clean Si(001)-2×1, band of the Si-Si stretch of SiH3 bonded to Si (one mode per cell) at the reacting site after the step Si2H6(g) → Si2H5* + H* (at the two atoms of one dimer (bare Si and bare C)), 2.4 nm² cell | PBEsol (remark: not checked against measurements; the product may have lower forms) | IR band intensity per simulation cell (electric field along the surface normal) 2.7 km/mol